monolayer GeSe in the SnS structure (strained by -2% along zigzag and clamped along armchair, atoms relaxed from a polar structure) was studied in r²SCAN+rVV10 (remark: not checked against measurements), where its valence band maximum relative to the vacuum above (at 0.80 of the way from Γ to X) equals -4.849 eV and its conduction band edge at a fraction 0.77 of the path from Γ to Y with respect to the vacuum level above the slab equals -3.449 eV.
Within PBE0-D3(BJ)//ωB97X-D3(BJ), the gas-phase ion-pair formation e⁻ + SiH3(nBu) → SiH2(nBu)⁺ + H⁻ + e⁻ (remark: not checked against measurements) is found to have a thermodynamic energy threshold E_thr at 0 K of 9.80 eV.